At the derived from G0W0 with the Bethe-Salpeter equation (from r2SCAN) level, KZn₂PS [I4mm] shows a calculated distance of the optical gap E_opt from 3.1 eV of 0.17 eV.
At the derived from G0W0 with the Bethe-Salpeter equation (from r2SCAN) level, RbNa₂BP₂ [I4/mmm] shows a calculated distance of the optical gap E_opt from 3.1 eV of 0.34 eV.
At the derived from G0W0 with the Wannier-Mott model (from r2SCAN) level, BaMgAsH [Pmn21] shows a calculated distance of the optical gap E_opt from 3.1 eV of 0.46 eV.
At the derived from G0W0 with the Bethe-Salpeter equation (from r2SCAN) level, CaInBr₃ [Cmcm] shows a calculated distance of the optical gap E_opt from 3.1 eV of 1.39 eV.